DFT results

- fcc cobalt: r2SCAN meta-GGA calculated density 9.03 g/cm^3, energy relative to the most stable decomposition products 6 meV per atom, E_coh per atom 4.73 eV per atom, density of states at the Fermi level 0.62 per eV per atom [measured: density = 8.8 g/cm³ (fcc, 298 K), cohesive energy = 440 kJ/mol (fcc, heat of atomization at 298 K)]